Within hybrid DFT (HSE06), an O atom (bonded to 1 H at 0.97 Å, 1 Ga at 1.81 Å and 1 Zn at 2.05 Å; bonded to the added H; 5.9 Å into the amorphous InGaZnO4 from the interface) at an O vacancy with added 2 H (charge +4; 5.5 Å into the amorphous InGaZnO4 from the interface) in a stack of amorphous HfO2 on amorphous InGaZnO4 (remark: one small model of the interface; includes a wider rearrangement of the stack; atoms move off their sites; the passivant doesn't stay bonded at the defect) is found to have a ground-state intrinsic atomic orbital charge q_IAO of O of -0.85 e.

Within LAK on r²SCAN geometries, a Ga atom (bonded to 4 O; 3.34 Å from the defect) (the lower in coupling of 2 such) at an O vacancy (charge 0; the missing O was bonded to 3 Ga; nearest metals Ga at 1.4 Å, Ga at 1.5 Å, Ga at 2.3 Å, Ga at 3.3 Å and Ga at 3.3 Å) in a-Ga2O3 (remark: such values missed their lab check; a learned potential made the glass) is found to have a ⁷¹Ga quadrupole coupling C_Q (eQV_zz/h) of -7.2 MHz.

A surface O atom (bonded to 2 Ta, and to Al of the adsorbate; 1.9 Å below the adsorbate-free surface's top heavy atom) beside the adsorbed product of the step O-H* + AlMe2Cl → O-AlMeCl* + CH4 on amorphous Ta2O5 with a surface OH density of 4.7 nm⁻² (θ = 0.79 nm⁻²) was studied in HSE06 ΔSCF on r²SCAN+rVV10 geometries (remark: its lab check passed, but had no case like this; one small patch, and a learned potential made the glass; the surface is metastable, as it has a lower form; the product may have lower forms), where its BE(O 1s) relative to E_vac of the surface prior to adsorption (single-line experimental calibration) equals 535.31 eV and its oxygen 1s core-electron binding energy shift (ΔCEBE) from the same level in the substrate equals -0.01 eV.

An O atom (bonded to 4 Zn; 3.77 Å from the defect) at interstitial H (charge -1; as a hydroxyl; nearest metals Ga at 2.5 Å, Zn at 2.6 Å, Ga at 2.7 Å, Zn at 2.7 Å and Zn at 2.7 Å) in non-crystalline Ga-Zn oxide of metal composition Ga:Zn = 1:2 was studied in LAK on r²SCAN geometries (remark: such values missed their lab check; a learned potential made the glass; metals trap two of the electrons, and in HSE06 such forms are almost never as stable as charge +1), where its ¹⁷O NMR quadrupolar coupling parameter C_Q equals 1.68 MHz.

Within r²SCAN ΔSCF on r²SCAN+rVV10 geometries, a Cl atom (in Cl3Ti; bonded to Ti; one of 2 alike) of the adsorbed product of the step O-H* + TiCl4 → O-TiCl3* + HCl on hydroxylated rutile-phase SnO2(110) with 4.7 on-top OH and 4.7 bridging OH per square nanometre (θ = 0.78 nm⁻²) (remark: not checked against measurements; the product may have lower forms) is found to have a Cl 2p3/2 binding energy shift relative to Cl bonded to Ti in gas-phase TiCl4 of -2.79 eV, a ΔBE_initial(Cl 2p3/2) vs. Cl bonded to Ti in TiCl4(g) of -1.85 eV and a Cl 2p3/2 BE shift due to final-state effects, referenced to Cl bound to Ti in TiCl4 vapor of -0.94 eV.

trimethylchlorosilane (TMCS) adsorbed on clean Ru(10-10) (coverage 1.09 per nm², reacted: split into SiC2H6 (on Ru), CH3 (on Ru) and Cl (on Ru), 1 Si-C and 1 Si-Cl bonds opened) was studied in r²SCAN+rVV10 (remark: this method missed its lab check; other products may be lower), where its E_ads for reactive adsorption from the gas phase (negative if exothermic) equals -3.05 eV.

Within DLPNO-CCSD(T)/CBS//B3LYP-D4 plus ωB97M-V/SMD solvation, Si-Si bond oxidation by H2O2 with F⁻ ions in aqueous solution, SiH(SiH3)F-SiH3 cluster model of silicon (extra explicit H2O: 3, etchant: 1 M and preassociated, oxidation: multistep) (remark: this method missed its lab check) is found to have an overall free-energy barrier ΔG‡ (25 °C, largest climb from the reactants or any earlier minimum, even an off-pathway one) of 43.4 kJ mol⁻¹ and a base-10 logarithm of the per-bond Eyring rate in s⁻¹ at 25 °C and a pre-associated etchant concentration of 1 mol L⁻¹ of 5.2.

Within RPBE, H2O2 on the bare aluminum (111) surface (coverage 0.91 per nm², reacted: split into OH2 (on Al) and O (on Al), 1 O-O and 1 O-H bonds opened and 1 O-H bond formed) is found to have a minimum O-Al distance between adsorbate O and surface Al of 1.87 Å.

The (C_O + Ga_Zr) complex in monoclinic ZrO2 (charge +2, spin 1/2, on the O site with 3 Zr at a mean 2.09 Å, about C1 symmetry, nucleus: Zr with 7 O at 2.05 to 2.28 Å, 3.11 Å from the atom with the most spin) was studied in DD-PBE0 on HSE06 geometries (remark: the isotropic part is numerically unsure by about 3 MHz; the isotropic part lacks core polarization), where its isotropic ⁹¹Zr HFCC equals -11.0 MHz.

Within DFT (r2SCAN), an O atom (bonded to 2 In and 1 Zn; 2.62 Å from the defect) at interstitial H (charge -1; as H on metal; nearest metals Zn at 1.7 Å, In at 1.9 Å, Zn at 2.2 Å, Zn at 3.3 Å and In at 3.5 Å) in amorphous In-Ga-Zn oxide (In:Ga:Zn = 5:1:6) (remark: not checked against measurements; a learned potential made the glass; usually not the lowest form at this charge; without the cell's charged background, about 0.2 eV higher per unit of positive charge; with the core hole its sign may differ) is found to have an initial-state oxygen 1s core-electron binding energy minus its mean value in the film without defects of -0.41 eV and a ΔE_B(O 1s, initial state) with respect to the same site in the defect-free cell of -0.36 eV.

Within DFT (r2SCAN), Fe_i in cubic Y2O3 (Ia-3, #206) (at the lowest point of the migration energy curve) (remark: a rival form or path lies close; the supercell may bias an open shell's anisotropy; not checked against measurements) is found to have a lowest eigenvalue of the elastic dipole tensor in charge state 0 (positive for lattice expansion) of 4.8 eV, a second-largest principal component of the elastic dipole tensor for charge state 0 (positive if the defect expands the lattice) of 4.8 eV and a largest principal value of the elastic dipole tensor in charge state 0 (positive for lattice expansion) of 7.2 eV.

Within r²SCAN+rVV10, zinc blende ZnO with Mn on 25% of the cation sites (stress-free, one quasi-random Zn36Mn12O48 cell) (remark: an electronic state is unsure) is found to have a mean q_B(Zn) of 1.27 e, a mean q_B(Mn) of 1.43 e and a mean q_B(O) of -1.31 e.